First-principles data

| compound | symmetry | functional | remark | result |
|---|---|---|---|---|
| CdB2C8N8 | P-3m1 | r²SCAN+D3(BJ) | - | polycrystalline shear modulus in the Voigt-Reuss-Hill approximation 6.45 GPa; isotropic Young's modulus in the Voigt–Reuss–Hill (VRH) scheme 17.33 GPa; second-order elastic constant C11 32.31 GPa; second-order elastic constant C12 17.60 GPa; second-order elastic constant C13 9.26 GPa |
| TiPtS2Se2 | P-3m1 | r²SCAN+rVV10 | - | polycrystalline shear modulus in the Voigt-Reuss-Hill approximation 24.36 GPa; isotropic Young's modulus in the Voigt–Reuss–Hill (VRH) scheme 60.67 GPa; second-order elastic constant C11 137.9 GPa; second-order elastic constant C12 41.36 GPa; second-order elastic constant C13 18.90 GPa; second-order elastic constant C33 29.27 GPa |
| AgHgCdSiS4 | I-4 | MACE-MPA-0 (machine-learned potential) | doubtful: it relaxed to a cell whose proportions differ from the given one's by over 8% | polycrystalline shear modulus in the Voigt-Reuss-Hill approximation 4.26 GPa; isotropic Young's modulus in the Voigt–Reuss–Hill (VRH) scheme 12.27 GPa; second-order elastic constant C11 52.47 GPa; second-order elastic constant C12 34.67 GPa; second-order elastic constant C13 30.77 GPa; second-order elastic constant C33 33.04 GPa |
| ScMnPb | P4/nmm | r²SCAN | doubtful | polycrystalline shear modulus in the Voigt-Reuss-Hill approximation 43.66 GPa; isotropic Young's modulus in the Voigt–Reuss–Hill (VRH) scheme 109.0 GPa; second-order elastic constant C11 122.9 GPa; second-order elastic constant C12 59.12 GPa; second-order elastic constant C13 34.72 GPa; second-order elastic constant C33 144.9 GPa |
| Ru6Sn5P | Immm | PET-OMat-S (machine-learned potential) | - | polycrystalline shear modulus in the Voigt-Reuss-Hill approximation 47.99 GPa; isotropic Young's modulus in the Voigt–Reuss–Hill (VRH) scheme 131.5 GPa; Poisson's ratio (Hill) 0.370; polycrystalline longitudinal sound velocity 4.729 km s⁻¹; speed of sound (shear waves, polycrystal) 2.147 km s⁻¹; θD from elastic constants 283.9 K |
| Cs4RbKP2 | P-62m | PET-OMat-S (machine-learned potential) | - | polycrystalline shear modulus in the Voigt-Reuss-Hill approximation 5.31 GPa; isotropic Young's modulus in the Voigt–Reuss–Hill (VRH) scheme 13.68 GPa; second-order elastic constant C11 17.92 GPa; second-order elastic constant C12 8.81 GPa; second-order elastic constant C13 6.43 GPa; second-order elastic constant C33 18.24 GPa |
| Zr3ZnIn2 | P4/mmm | PET-MAD-S 1.6 (machine-learned potential) | - | polycrystalline shear modulus in the Voigt-Reuss-Hill approximation 32.03 GPa; isotropic Young's modulus in the Voigt–Reuss–Hill (VRH) scheme 85.70 GPa; second-order elastic constant C11 120.9 GPa; second-order elastic constant C12 63.45 GPa; second-order elastic constant C13 79.05 GPa; second-order elastic constant C33 107.7 GPa |
| TaNbSe5 | C2/m | MACE-MPA-0 (machine-learned potential) | - | polycrystalline shear modulus in the Voigt-Reuss-Hill approximation 18.10 GPa; isotropic Young's modulus in the Voigt–Reuss–Hill (VRH) scheme 44.50 GPa; Poisson's ratio (Hill) 0.230; polycrystalline longitudinal sound velocity 3.032 km s⁻¹; speed of sound (shear waves, polycrystal) 1.796 km s⁻¹; θD from elastic constants 194.4 K |
| RbVS2 | R-3m | PET-OMat-S (machine-learned potential) | - | polycrystalline shear modulus in the Voigt-Reuss-Hill approximation 18.44 GPa; isotropic Young's modulus in the Voigt–Reuss–Hill (VRH) scheme 49.50 GPa; second-order elastic constant C11 74.13 GPa; second-order elastic constant C12 47.81 GPa; second-order elastic constant C13 31.42 GPa; second-order elastic constant C33 102.1 GPa |
| In6As5Sb | P3m1 | r²SCAN | - | polycrystalline shear modulus in the Voigt-Reuss-Hill approximation 26.34 GPa; isotropic Young's modulus in the Voigt–Reuss–Hill (VRH) scheme 68.05 GPa; second-order elastic constant C11 94.12 GPa; second-order elastic constant C12 38.07 GPa; second-order elastic constant C13 30.49 GPa; second-order elastic constant C33 103.6 GPa |
| La3Si2C2 | I4/mmm | SevenNet-l3i5 (machine-learned potential) | - | polycrystalline shear modulus in the Voigt-Reuss-Hill approximation 34.00 GPa; isotropic Young's modulus in the Voigt–Reuss–Hill (VRH) scheme 87.73 GPa; second-order elastic constant C11 115.7 GPa; second-order elastic constant C12 69.77 GPa; second-order elastic constant C13 40.53 GPa; second-order elastic constant C33 102.0 GPa |
| K2ZrF6 (dipotassium hexafluorozirconate) | P-62m | GGA-PBEsol | - | polycrystalline shear modulus in the Voigt-Reuss-Hill approximation 25.60 GPa; isotropic Young's modulus in the Voigt–Reuss–Hill (VRH) scheme 66.47 GPa; second-order elastic constant C11 91.80 GPa; second-order elastic constant C12 42.78 GPa; second-order elastic constant C13 23.47 GPa |